First-principles data

compound; system; functional; remark; result
0.25 ML O(hcp)/Ru(0001)-(2×2); "surface Ru atom (bonded to H and 9 Ru, and to C of the adsorbate; 1.2 Å below the adsorbate-free surface's top heavy atom) beside intact adsorbed CH3, surface concentration Γ = 0.99 nm⁻²"; PBEsol ΔSCF on r2SCAN+rVV10 geometries; -; "core-level Ru 3d5/2 binding energy (from the Fermi level, calibrated to one measured line) 279.67 eV; core-level Ru 3d5/2 binding-energy shift (relative to the substrate's own line) -0.32 eV"
bare, unpassivated (110) RuAl; "surface Ru atom (bonded to 6 Al and 4 Ru, and to C and O of the adsorbate; 0.2 Å above the adsorbate-free surface's top heavy atom) beside intact adsorbed CO2, surface concentration Γ = 1.00 nm⁻²"; r2SCAN ΔSCF on r2SCAN+rVV10 geometries; "its lab check passed, but had no case like this; its calibration, in a metal, may not carry over"; core-level Ru 3d5/2 binding energy (from the Fermi level, calibrated to one measured line) 279.12 eV